First-principles data

ordered In0.5Al0.5N(100) surface (Pna21), 5.7-Å-thick slab by DFT-PBEsol => γ_surf 1.65 J/m^2
yttrium scandium indium nitride (YSc2InN4) (I-4m2), (100) face, 6.9-Å-thick slab by DFT-PBEsol => γ_surf 1.08 J/m^2
orthorhombic RhGe(001) surface, 6.5-Å-thick slab by DFT-PBE => γ_surf 1.43 J/m^2
ordered Ga0.8Al0.2P0.4As0.6(11-20) surface (R3m), 7.8-Å-thick slab by DFT (LDA) => γ_surf 0.87 J/m^2